DFT results

Q: What does LDA give for hexagonal ZrTiGe [P-62m, No. 189]?
A: The density of states N(E) averaged over approximately EF ± 0.4 eV is 0.836 states/eV per atom.

Task: estimate the r2SCANh result for a neutral Sb-on-As antisite (site 3 of 4) in monoclinic Al3As2Sb [Pm, No. 6] (periodic cell with 48 atoms).
Answer: computed max. energy gap near EF 1.695 eV and computed electronic gap between occupied and empty levels 1.695 eV

Q: What does AM05 give for N at the O position in tetragonal ScGeO [P4/nmm, No. 129] (1 out of 8) (remark: doubtful)?
A: The density of states N(E) averaged over approximately EF ± 0.4 eV is 0.198 states/eV per atom.

Q: What does r2SCAN give for tetragonal RuIr6Ga [P4/mmm, No. 123]?
A: The density of states N(E) averaged over approximately EF ± 0.4 eV is 0.636 states/eV per atom.

Task: estimate the PBEsol result for tetragonal Hf6TiMnPd4 [I4mm, No. 107] (remark: not the ground state).
Answer: net magnetization 0.21 μB/atom

Task: estimate the AM05 result for NpAs2 [P4/nmm].
Answer: density of states N(E) averaged over approximately EF ± 0.4 eV 1.974 states/eV per atom, spin polarization near the Fermi level 79.55 % and largest local magnetic moment (spin contribution) 2.940 μB
Experiment gives NpAs2 (P4/nmm) an ordered moment of 1.45 μB (ZrSiS type, for Np).

Q: What does r2SCAN give for Pb substituting for Ge (next to 1 Ge and 4 Rh) in Y2IrRh3Ge4 [C222] (1 in 12)?
A: The density of states N(E) averaged over approximately EF ± 0.4 eV is 0.436 states/eV per atom.

Task: estimate the PBEsol result for rhombohedral Pt3Ni4 [R3m, No. 160] (remark: without LO-TO splitting).
Answer: highest phonon wavenumber at q = 0 (without LO–TO splitting) 287 cm-1